Simulation summary

Crystal, Space group, Case, Theory, Solution energy of Cr on the Ti site [eV], ΔH_sol(Cr on Ti site) at saturation [eV], ΔV per Cr-for-Ti substitution [Å3]
ordered TiGe1.5Si0.5, "C2221, No. 20", dilute Cr impurity, PBEsol, -0.05, 0.95, -6.3
Ti4GaN2, "Cmcm, No. 63", dilute Cr impurity, r²SCAN, 1.02, 1.02, -2.0